According to r²SCAN, a Ga atom (bonded to 4 O; 3.94 Å from the defect) at interstitial H (charge -1; as a hydroxyl; nearest metals Zn at 2.6 Å, In at 2.8 Å, Ga at 2.9 Å, Ga at 2.9 Å and In at 3.1 Å) in amorphous InGaZnO4 of low density (5.53 g/cm³) (remark: not checked against measurements; a learned potential made the glass; it may ionize in a larger cell; metals trap two of the electrons, and in HSE06 such forms are almost never as stable as charge +1; without the cell's charged background, about 0.2 eV higher per unit of positive charge; with the core hole its sign may differ) has an initial-state Ga 1s binding-energy shift (relative to its element's mean in the defect-free film) of -0.09 eV and an initial-state Ga 1s binding-energy shift (relative to the same atom without the defect) of -0.08 eV. At the harmonic transition-state theory on r2SCAN+rVV10//rev-vdW-DF2 level, the loss of one H atom from adsorbed CH3NHCH to the Cu(111) surface, leaving CH3NHC* and H* (remark: the same calculation in rev-vdW-DF2 missed its lab check on barriers) shows a log10 of the forward rate constant in s⁻¹ (200 °C) of 7.3, a log10 of the forward rate constant in s⁻¹ (300 °C) of 8.2, a log10 of the forward rate constant in s⁻¹ (400 °C) of 8.9 and a log10 of the backward rate constant in s⁻¹ (300 °C, per site at unit coverages) of 7.0. At the ωB97M-V without VV10//ωB97X-D3(BJ) level, gaseous GaMePh (name: methyl(phenyl)gallium) (remark: not checked against measurements) shows a mean static electronic polarizability of 18.2 Å³. At the ωB97M-V/SMD//B3LYP-D4 level, the aqueous cleavage of the Si-O bond of Si(CH3)3-OSi(OH)3 (a cluster model of a silylated oxide or low-k film) by water (helped by acetic acid) (3 additional explicit water molecules, 1 M etchant, direct pathway without adduct formation) (remark: this method missed its lab check) shows a gas-phase electronic part of the Gibbs energy barrier at 25 °C of 57.5 kJ/mol, a continuum solvation part of the Gibbs energy barrier at 25 °C of -20.7 kJ/mol, a zero-point part of the Gibbs energy barrier at 25 °C of -1.3 kJ/mol, a thermal enthalpy part of the Gibbs energy barrier at 25 °C of 1.6 kJ/mol and an entropic (-TΔS) part of the Gibbs energy barrier at 25 °C of 52.1 kJ/mol.